DFT results

H3O⁺-mediated Al–O bond hydrolysis in AlF2(H2O)–OAl(OH)2(H2O) (Al2O3 cluster model) in aqueous solution, 3 further explicit waters, etchant at 1 mol/L, hydrolysis by r2SCAN-D4/SMD//B3LYP-D4 (remark: this method missed its lab check; the change with temperature is unreliable; the metal has fewer neighbors than in many solids, so may react far more easily than its film; the metal may hold too few waters; ωB97M-V's barriers on metals are below measured ones; forms with a further bridge, which can be much lower, were left out) => log10(k_Eyring/s⁻¹) per bond at 80 °C with 1 mol/L etchant 5.0, log10(k_Eyring/s⁻¹) per bond at 160 °C with 1 mol/L etchant 6.3
reaction MgF2(g) + e⁻ → MgF⁻(g) + F(g) by ωB97M-V//ωB97X-D3(BJ) (remark: not checked against measurements) => thermochemical threshold at 0 K 4.58 eV
wurtzite GaN with B on 4.17% of the cation sites, stress-free, one quasi-random Ga46B2N48 cell, uniform polarization reversal through the layered hexagonal structure by DFT (PBEsol) => ½ΔP on switching, c-axis component 136.1 μC/cm²
tetragonal (P42/nmc) Hf0.5Zr0.5O2 with Ga on 12.5% of the cation sites and compensating vacancies on 3.12% of the O sites, clamped to the polar phase's (001) plane at -2% biaxial strain, in its own lowest orientation, one quasi-random Hf14Zr14Ga4O62 cell by r2SCAN+rVV10 (remark: the tetragonal cell is distorted, and is tetragonal only on average) => effective coordination number of Ga 4.4, mean bond length around Ga 1.900 Å, effective coordination number of Hf 6.6, mean bond length around Hf 2.116 Å, effective coordination number of Zr 6.7, mean bond length around Zr 2.141 Å
reaction Si2H6* → 2 SiH3* on Si-terminated CoSi2(111) precovered with 16.1 Si per nm², 1.12 nm² cell by rev-vdW-DF2 (remark: not checked against measurements) => reaction energy relative to isolated adsorbed species, without coadsorbate interactions -1.18 eV
an O vacancy holding one H in amorphous In-Ga-Zn oxide (In:Ga:Zn = 4:2:3), mean over sites, Fermi level at the conduction band minimum, against ½O2 and ½H2 by DD-PBE0 (remark: a learned potential made the glass; not checked against measurements; some of its traps are shallow in r2SCAN, and may ionise in a larger cell) => formation energy in charge state -1 4.34 eV
hydroxylated α-Al2O3(1-102) (4.1 terminal OH/nm², 4.1 bridging OH/nm²), surface O atom (bonded to 3 Al; 1.4 Å below the surface's top heavy atom; one of 5 alike) by r2SCAN ΔSCF on r2SCAN+rVV10 geometries => O 1s photoelectron peak position on a vacuum-referenced binding-energy scale calibrated with one experimental line 534.99 eV, O 1s chemical shift referenced to the substrate's own O 1s line -0.83 eV, O 1s initial-state shift vs. the substrate line -0.99 eV, O 1s XPS shift due to final-state effects, measured from the substrate's own peak 0.16 eV
single gold atom on the (111) face of platinum by r2SCAN+rVV10 (remark: this method missed its lab check on barriers; the program warned about an electronic state) => adatom migration barrier for hopping in the most favourable direction 0.215 eV
c-silicon, substitutional Mo dopant, charge -1, spin 1/2, about D2d symmetry, nucleus: Si with 4 Si at 2.35 to 2.36 Å, 3.87 Å from the atom with the most spin, mean of 8 alike by r2SCAN on HSE06 geometries (remark: the isotropic part lacks core polarization) => ²⁹Si isotropic hyperfine coupling constant 3.41 MHz, axial spin-dipolar term b of the ²⁹Si A-tensor (A∥ = a_iso + 2b) -1.16 MHz
gaseous AlMe(SMe), name: (methanethiolato)(methyl)aluminium by ωB97M-V without VV10//ωB97X-D3(BJ) (remark: not checked against measurements) => mean electronic polarisability at zero frequency 13.3 Å^3
vapor-phase elimination of atomic I from InHI to give InH by r2SCAN-D4//ωB97X-D3(BJ) (remark: not checked against measurements) => BDE at 0 K 1.85 eV
zincblende gallium(III) phosphide by HSE06 (partly with r2SCAN force constants) + Boltzmann transport (3- and 4-phonon scattering) (remark: only informally compared with measurements) => lattice thermal conductivity κ_pure at 300 K (no phonon-isotope scattering) 127 W/m-K
gas-phase reaction W(NtBu)2I2 → W(NtBu)2I + I by ωB97M(2)//PBE0-D3(BJ) => bond dissociation enthalpy at 298 K 326.8 kJ/mol
amorphous InGaZnO4, Ga atom (with a share of the trapped electrons; neighbours O at 1.88, 1.91 and 1.93 Å; nearest metal Ga at 2.70 Å; 3.1 Å from the defect) at interstitial H (charge -1; as a hydroxyl; nearest metals Zn at 2.6 Å, Zn at 2.7 Å, In at 2.7 Å, Ga at 3.1 Å and Ga at 3.3 Å) by LAK on r2SCAN geometries (remark: such values missed their lab check; a learned potential made the glass; metals trap two of the electrons, and in HSE06 such forms are almost never as stable as charge +1; includes a lasting rearrangement of the glass; the sign means little, as η is near 1) => quadrupole interaction constant C_Q of the ⁷¹Ga nucleus -23.4 MHz, asymmetry parameter η of the electric field gradient tensor 0.88
the reaction SiH3N(C(CH3)(NCH3))(CH3)* → Me-amd* + SiH3* on Sc/Si-terminated ScSi(010) (axes c < a < b), Me-amd: N,N'-dimethylacetamidinate by RPBE//rev-vdW-DF2 (remark: not checked against measurements; the program warned about an electronic state) => reaction energy relative to isolated adsorbed species, without coadsorbate interactions -1.29 eV
amorphous In-Ga-Zn oxide (In:Ga:Zn = 2:1:2), O atom (bonded to 2 In, 1 Ga and 1 Zn; 2.89 Å from the defect) at an O vacancy holding two H (charge +2; as one H on metal and a hydroxyl; the missing O was bonded to 3 In and 1 Ga; nearest metals Ga at 1.8 Å, In at 2.3 Å, In at 2.5 Å, In at 2.5 Å and Ga at 3.6 Å) by DFT (r2SCAN) (remark: not checked against measurements; a learned potential made the glass; without the cell's charged background, about 0.2 eV higher per unit of positive charge; with the core hole its sign may differ) => O 1s XPS binding energy shift (initial-state approximation) referenced to the mean of all O sites in the defect-free film -0.10 eV, initial-state O 1s core-level binding energy shift relative to the same atom in the defect-free structure -0.05 eV